Simulation summary

Q: What does PET-MAD-S 1.6 (machine-learned potential) give for LiRa$_2$ReO$_6$ in #225?
A: The minimum optical phonon frequency ω$_{min}$ at the Γ point (imaginary modes negative) is 110.4 cm⁻¹.

Task: estimate the PBEsol result for GaP in R-3m.
Answer: minimum optical phonon frequency ω$_{min}$ at the Γ point (imaginary modes negative) 70.73 cm⁻¹

Q: What does PBEsol give for a two-dimensional crystal of B$_2$NSb (biaxial in-plane strain ε = +2.25%)?
A: The minimum optical phonon frequency ω$_{min}$ at the Γ point (imaginary modes negative) is 134.2 cm⁻¹.

Q: What does PET-OMat-S (machine-learned potential) give for Ti$_4$AlGa in #65?
A: The minimum optical phonon frequency ω$_{min}$ at the Γ point (imaginary modes negative) is 99.36 cm⁻¹.

Task: estimate the PET-OMat-S (machine-learned potential) result for HgBe$_3$S$_3$Te in #160.
Answer: minimum optical phonon frequency ω$_{min}$ at the Γ point (imaginary modes negative) 19.62 cm⁻¹

Task: estimate the r2SCAN+D3(BJ) result for C$_{16}$H$_{30}$Si$_2$ in #2 (at 1 GPa).
Answer: minimum optical phonon frequency ω$_{min}$ at the Γ point (imaginary modes negative) 59.13 cm⁻¹

Task: estimate the MACE-MPA-0 (machine-learned potential) result for Rh$_2$CoAl$_3$ in #123.
Answer: minimum optical phonon frequency ω$_{min}$ at the Γ point (imaginary modes negative) 108.9 cm⁻¹

Q: What does MACE-MPA-0 (machine-learned potential) give for FeNi$_4$In$_5$ in #123?
A: The minimum optical phonon frequency ω$_{min}$ at the Γ point (imaginary modes negative) is 49.23 cm⁻¹.

Q: What does PET-OMat-S (machine-learned potential) give for Gd$_2$Ni$_8$GaGe in #71?
A: The minimum optical phonon frequency ω$_{min}$ at the Γ point (imaginary modes negative) is 60.94 cm⁻¹.

Task: estimate the BLYP result for MnAg$_3$ in #221 (remark: not the ground state).
Answer: minimum optical phonon frequency ω$_{min}$ at the Γ point (imaginary modes negative) 83.03 cm⁻¹

Q: What does PET-MAD-S 1.6+D3(BJ) (machine-learned potential) give for SbO$_2$IF$_8$ in #14 (at 6 GPa)?
A: The minimum optical phonon frequency ω$_{min}$ at the Γ point (imaginary modes negative) is 61.77 cm⁻¹.

Task: estimate the AM05 result for BaSrAgBi in #216.
Answer: minimum optical phonon frequency ω$_{min}$ at the Γ point (imaginary modes negative) 59.23 cm⁻¹

Task: estimate the PET-OMAD-S (machine-learned potential) result for HfV$_2$SiC$_4$ in #156.
Answer: minimum optical phonon frequency ω$_{min}$ at the Γ point (imaginary modes negative) 85.99 cm⁻¹

Task: estimate the PET-OMat-S (machine-learned potential) result for Hf$_3$Co$_4$Ge$_4$ in #71.
Answer: minimum optical phonon frequency ω$_{min}$ at the Γ point (imaginary modes negative) 83.22 cm⁻¹

Task: estimate the PBEsol result for Zn$_2$AlNS$_2$ in #36.
Answer: minimum optical phonon frequency ω$_{min}$ at the Γ point (imaginary modes negative) 87.03 cm⁻¹

Task: estimate the MACE-MPA-0 (machine-learned potential) result for V$_6$GaN in #148.
Answer: minimum optical phonon frequency ω$_{min}$ at the Γ point (imaginary modes negative) 80.63 cm⁻¹

Q: What does PET-MAD-S 1.6 (machine-learned potential) give for LaRhIn$_4$Si$_2$ in #123?
A: The minimum optical phonon frequency ω$_{min}$ at the Γ point (imaginary modes negative) is 47.76 cm⁻¹.

Q: What does MACE-MPA-0 (machine-learned potential) give for PtCo$_4$Ni in #156?
A: The minimum optical phonon frequency ω$_{min}$ at the Γ point (imaginary modes negative) is 60.28 cm⁻¹.

Q: What does PET-OMAD-S (machine-learned potential) give for In3Ga4BSb8 in P3m1?
A: The minimum optical phonon frequency ω$_{min}$ at the Γ point (imaginary modes negative) is 19.47 cm⁻¹.

Task: estimate the SevenNet-0 (machine-learned potential) result for AuPd$_4$NiSn$_2$ in #38.
Answer: minimum optical phonon frequency ω$_{min}$ at the Γ point (imaginary modes negative) 30.94 cm⁻¹

Q: What does PBEsol give for NaRhS2 in R3m?
A: The minimum optical phonon frequency ω$_{min}$ at the Γ point (imaginary modes negative) is 115.2 cm⁻¹.

Q: What does PBEsol give for Ag$_4$Al$_5$ in #2?
A: The minimum optical phonon frequency ω$_{min}$ at the Γ point (imaginary modes negative) is 72.87 cm⁻¹.

Q: What does EAM (force field) give for Ti$_4$CoAu in #123 (remark: doubtful: it relaxed to a cell whose proportions differ from the given one's by over 8%)?
A: The minimum optical phonon frequency ω$_{min}$ at the Γ point (imaginary modes negative) is 63.97 cm⁻¹.

Task: estimate the PET-OMat-S+D3(BJ) (machine-learned potential) result for C$_6$H$_{14}$Fe$_2$N$_4$O$_4$Te$_2$ in #2.
Answer: minimum optical phonon frequency ω$_{min}$ at the Γ point (imaginary modes negative) 57.12 cm⁻¹